{"compound": "orthorhombic Ga3PtSc4(104) surface", "space_group": "#38", "method": "DFT (r2SCAN)", "surface energy [J/m2]": 1.38}
{"compound": "rhombohedral manganese metasilicate (MnSiO3)", "space_group": "#148", "system": "(2-1-13) surface plane", "method": "r2SCAN+U", "surface energy [J/m2]": 0.90}